formula; symmetry; case; experiment; functional; remark; result
Rb2SiF2Cl4; C2/m; -; -; PET-MAD-S 1.6 (machine-learned potential); without LO-TO splitting; top zone-centre optical mode 839 cm⁻¹
LiTaOsGe; F-43m; -; -; PBEsol; -; heat of formation -0.35 eV/atom
Ga1 N1; P4_2/mnm; -; Ga1 N1 (wurtzite, P63mc): band gap 3.42 eV; HSE06; -; calculated minimum vertical band gap 3.195 eV
BaSr2CaO4; Cmmm; -2.4% biaxial strain in the (001) plane, other dimensions held; -; B3LYP; -; calculated band gap 4.57 eV
Cu2 Si1; Cmcm; -; -; r2SCAN; -; "density 7.215 g cm⁻³; average nearest-neighbor distance 2.486 Å; lattice parameter a 7.486 Å; b 4.337 Å; c-axis lattice parameter 4.400 Å; shortest distance between copper and a neighbouring atom 2.485 Å"
In4As3P; Cm; -; -; r2SCAN; -; "lattice parameter a 15.87 Å; b 4.277 Å; c-axis lattice parameter 7.400 Å; density 5.342 g cm⁻³; average nearest-neighbor distance 2.604 Å; conventional unit-cell parameter β 117.8 deg"
Al1 In2 N2 P1; P3m1; -; -; HISS; -; calculated band gap 0.00 eV
Cs1 Ga1 H4; F-43m; -; -; MACE-MPA-0 (machine-learned potential); -; mean atomic volume 19.9 Å3/atom